compound	space group	case	method	remark	result
beta-Si₃N₄	-	point defect Hg_Si, net spin 2 μB at charge 0 and 1 μB at charge -1	HSE06	from an extrapolated curve; such barriers missed their lab check, and real ones can be far lower	classical hole trapping barrier from configuration-coordinate potential energy curves, defect charge -1 before capture 0.09 eV
monoclinic HfO₂	-	Sn_Hf-V_O pair, on the O site with 3 Hf neighbours at a mean 2.08 Å, net spin 1 μB at charge -1 and 0 μB at charge -2	HISS	such barriers missed their lab check, and real ones can be far lower	E_b,n (classical, CC diagram, q = -1 before capture) 0.00 eV; Marcus activation energy for electron capture by the defect in charge state -1 0.00 eV
wurtzite GaN	P63mc	Co on Ga's site, net spin 4 μB at charge 0 and 3 μB at charge -1	DD-r²SCAN	from an extrapolated curve; such barriers missed their lab check, and real ones can be far lower	classical hole trapping barrier from configuration-coordinate potential energy curves, defect charge -1 before capture 0.66 eV
monoclinic ordered Hf₀.₅Zr₀.₅O₂	Pc, monoclinic	point defect Mn_Hf, net spin 3 μB at charge 0 and 4 μB at charge -1	DD-r²SCAN	from an extrapolated curve; such barriers missed their lab check, and real ones can be far lower	E_b,n (classical, CC diagram, q = 0 before capture) 1.29 eV
diamond-cubic Ge	Fd-3m	Hg on Ge's site, net spin 1 μB at charge -1 and 0 μB at charge -2	DD-r²SCAN	such barriers missed their lab check, and real ones can be far lower	E_b,n (classical, CC diagram, q = -1 before capture) 0.37 eV; Marcus activation energy for electron capture by the defect in charge state -1 0.74 eV; non-radiative hole-capture barrier by Marcus theory, starting from charge state -2 0.50 eV
monoclinic ZrO2	P21/c	Re on Zr's site, net spin 2 μB at charge +1 and 3 μB at charge 0	r2SCAN	a lower electronic state was found; from an extrapolated curve; such barriers missed their lab check, and real ones can be far lower	E_b,n (classical, CC diagram, q = +1 before capture) 0.02 eV
monoclinic indium gallium zinc oxide InGaZnO₄	P2/m, monoclinic	point defect Ag_Ga, with its cations ordered, net spin 1 μB at charge -1 and 0 μB at charge -2	DD-r²SCAN	such barriers missed their lab check, and real ones can be far lower	E_b,n (classical, CC diagram, q = -1 before capture) 0.03 eV; Marcus activation energy for electron capture by the defect in charge state -1 0.03 eV; classical hole trapping barrier from configuration-coordinate potential energy curves, defect charge -2 before capture 1.06 eV; non-radiative hole-capture barrier by Marcus theory, starting from charge state -2 0.79 eV
4H-SiC	P63mc	Hg on Si's site, on the hexagonal site of Si, net spin 2 μB at charge 0 and 1 μB at charge -1	HISS	from an extrapolated curve; such barriers missed their lab check, and real ones can be far lower	E_b,n (classical, CC diagram, q = 0 before capture) 2.44 eV; classical hole trapping barrier from configuration-coordinate potential energy curves, defect charge -1 before capture 0.85 eV
sapphire (Al₂O₃)	-	point defect Br_O, net spin 1 μB at charge 0 and 0 μB at charge -1	r2SCAN	one charge is never the lowest (negative U); such barriers missed their lab check, and real ones can be far lower	E_b,n (classical, CC diagram, q = 0 before capture) 0.17 eV
Si-I	-	Al_Si-V_Si pair, net spin 1 μB at charge 0 and 2 μB at charge -1	HISS	the spin is unsure; from an extrapolated curve; such barriers missed their lab check, and real ones can be far lower	classical hole trapping barrier from configuration-coordinate potential energy curves, defect charge -1 before capture 0.55 eV
alpha-quartz SiO₂	-	point defect Cuᵢ, net spin 0 μB at charge +1 and 1 μB at charge 0	HSE06	one charge is never the lowest (negative U); one vibration describes it poorly; from an extrapolated curve; such barriers missed their lab check, and real ones can be far lower	E_b,n (classical, CC diagram, q = +1 before capture) 0.05 eV; Marcus activation energy for electron capture by the defect in charge state +1 0.11 eV; non-radiative hole-capture barrier by Marcus theory, starting from charge state 0 1.83 eV
β-Ga₂O₃	-	V_O-V_O pair, on the O site with 3 Ga neighbours at a mean 1.91 Å and the O site with 4 Ga neighbours at a mean 2.01 Å, net spin 1 μB at charge +3 and 0 μB at charge +2, in a metastable form at charge +2	r2SCAN	one charge is never the lowest (negative U); the pair isn't bound at some charges; the host also self-traps holes; such barriers missed their lab check, and real ones can be far lower	classical hole trapping barrier from configuration-coordinate potential energy curves, defect charge +2 before capture 0.04 eV; non-radiative hole-capture barrier by Marcus theory, starting from charge state +2 0.04 eV